First-principles data

Li4RuH5 (I4/m)
functional: r²SCAN
mean reaction energy for full H<sub>2</sub> release: 1.83 eV per molecule
maximum mass loss as H<sub>2</sub>: 3.76 %

NaFeAlH<sub>6</sub> (F-43m)
functional: r²SCAN
remark: the crystal is unstable
mean reaction energy for full H<sub>2</sub> release: 0.07 eV per molecule